formula	space group	case	functional	cleaving energy [J m⁻²]
niobium disulfide	P63/mmc, No. 194	nanosheet, 1L nanosheet	PBE+D3(BJ)	0.59